Formula	Space group	Case	Functional	Result
BaSrSn2Se3S(0 0 1)	P21	-	r2SCAN meta-GGA	specific surface energy 0.33 J m-2
Ca4Cu3Ga	Pm	-	r2SCAN meta-GGA	average volume per atom 24.4 Å³/atom
FePd2	I4/mmm	-	r2SCAN meta-GGA	net magnetization 1.30 μ_B/atom
GdGe26Si26P	R3m	-	r2SCAN meta-GGA	site magnetic moment (max.) 7.01 Bohr magnetons; magnetic polarization J 0.00 T; min(E_non-FM) − EFM -2 meV per magnetic atom
RhIrSi2	P21	no spin	r2SCAN meta-GGA	ΔEf -0.71 eV per atom
double perovskite La2MgZrO6	-	-	r2SCAN meta-GGA	bulk modulus B 148 GPa
Sr2MgMoO6	I4/m	element: O	r2SCAN meta-GGA	surface V_O formation energy 4.21 eV
Ir2ZrAl(1 1 1)	P4/mmm	-	r2SCAN meta-GGA	work function φ 4.29 eV